First-principles data

According to r2SCAN-D4//ωB97X-D3(BJ), the gas-phase ion-pair formation e⁻ + Si(OH)(OMe)3 → Si(OH)(OMe)2⁺ + OCH3⁻ + e⁻ (remark: not checked against measurements) has a thermodynamic threshold energy at 0 K of 9.97 eV.

According to r2SCAN-D4//ωB97X-D3(BJ), the gas-phase dissociative ionization e⁻ + CClBrI2 → CClI2⁺ + Br + 2 e⁻ has a thermodynamic threshold energy at 0 K of 9.61 eV.

According to PBE0-D3(BJ)//ωB97X-D3(BJ), the gas-phase ion-pair formation e⁻ + Rh(CO)(N2) → Rh(CO)⁻ + N2⁺ + e⁻ (remark: not checked against measurements) has a thermodynamic threshold energy at 0 K of 15.43 eV.

At the ωB97M-V//ωB97X-D3(BJ) level, the gas-phase dissociative electron attachment e⁻ + TaCl3(OiPr) → TaCl3 + OiPr⁻ (remark: not checked against measurements; a ground state's spin is unsure; spin-contaminated) shows a thermodynamic threshold energy at 0 K of 2.82 eV.

At the ωB97M-V//ωB97X-D3(BJ) level, the gas-phase dissociative ionization e⁻ + ZnMe(O2CH) → ZnMe + O2CH⁺ (rearranged) + 2 e⁻ (remark: not checked against measurements) shows a thermodynamic threshold energy at 0 K of 12.13 eV.

According to CCSD(T)//ωB97X-D3(BJ), the gas-phase dissociative electron attachment e⁻ + MoClBr2 → MoClBr⁻ + Br (remark: not checked against measurements) has a thermodynamic threshold energy at 0 K of 0.73 eV.

At the B2GP-PLYP-D3(BJ)//ωB97X-D3(BJ) level, the gas-phase dissociative electron attachment e⁻ + 4-CF3C6H4NH2 → C7H5F3N (SMILES [NH]c1ccc(C(F)(F)F)cc1) + H⁻ (parent molecule: 4-(trifluoromethyl)aniline) (remark: not checked against measurements; spin-contaminated) shows a thermodynamic threshold energy at 0 K of 3.59 eV.

At the CCSD(T)//ωB97X-D3(BJ) level, electron-impact polar dissociation of TiS gas to S⁻ + Ti⁺ (remark: not checked against measurements; some of this molecule's thresholds have a large triples correction) shows a thermodynamic threshold energy at 0 K of 9.62 eV.

At the PBE0-D3(BJ)//ωB97X-D3(BJ) level, the gas-phase dissociative electron attachment e⁻ + Ru(allyl)Cl(CO) → Ru(allyl)(CO) + Cl⁻ (remark: not checked against measurements) shows a thermodynamic threshold energy at 0 K of 0.45 eV.

According to CCSD(T)//ωB97X-D3(BJ), the gas-phase dissociative ionization e⁻ + Al(iPr)Cl → AlCl + iPr⁺ + 2 e⁻ (remark: not checked against measurements) has a thermodynamic threshold energy at 0 K of 8.45 eV.

At the ωB97M-V//ωB97X-D3(BJ) level, the gas-phase ion-pair formation e⁻ + BMe2(NHtBu) → BMe(NHtBu)⁺ + CH3⁻ + e⁻ (remark: not checked against measurements) shows a thermodynamic threshold energy at 0 K of 9.73 eV.

At the ωB97M-V//ωB97X-D3(BJ) level, the gas-phase ion-pair formation e⁻ + Y(OMe) → Y⁺ + OCH3⁻ + e⁻ (remark: not checked against measurements; a ground state's spin is unsure; spin-contaminated) shows a thermodynamic threshold energy at 0 K of 9.77 eV.

According to CCSD(T)//ωB97X-D3(BJ), e + HfOCl → O + HfCl+ + 2e (dissociative ionization, gas phase) (remark: not checked against measurements) has a thermodynamic threshold energy at 0 K of 14.52 eV.

At the PBE0-D3(BJ)//ωB97X-D3(BJ) level, e + MoSF₂ → F + MoSF+ + 2e (dissociative ionization, gas phase) (remark: not checked against measurements) shows a thermodynamic threshold energy at 0 K of 13.70 eV.

At the ωB97M-V//ωB97X-D3(BJ) level, the gas-phase dissociative electron attachment e⁻ + Mg(OH)(OtBu) → Mg(OtBu) + OH⁻ (remark: not checked against measurements) shows a thermodynamic threshold energy at 0 K of 2.98 eV.

At the B2GP-PLYP-D3(BJ)//ωB97X-D3(BJ) level, the gas-phase dissociative ionization e⁻ + EtOH → OEt + H⁺ + 2 e⁻ (parent molecule: ethanol) (remark: this method's mean absolute error is over its lab check's limit; a structure keeps a stray imaginary mode) shows a thermodynamic threshold energy at 0 K of 17.89 eV.